First-principles data

Calculations on SrMo<sub>6</sub>PS<sub>7</sub> (space group P1) (middle pair) with HSE06 (remark: doubtful: the cells may differ in a second way, such as a distortion that only some of them made, so their differences needn't come from the stated change) yield a N(E) within ~0.4 eV of E<sub>F</sub> of 0.297 states/eV per atom.

With HSE06, we obtain for Ti<sub>4</sub>GaGeN<sub>2</sub> (space group P-6m2) a N(E) within ~0.2 eV of E<sub>F</sub> of 0.357 states/eV per atom.